Calculated properties

Within PET-OMat-S (machine-learned potential), tetragonal ZnCu2Au (P4/mmm) is found to have a formation energy of -0.1 eV/atom.

tetragonal ZnCs2H4 (I4/mmm) was studied in hybrid DFT (HSE06), where its calculated band gap equals 2.5 eV.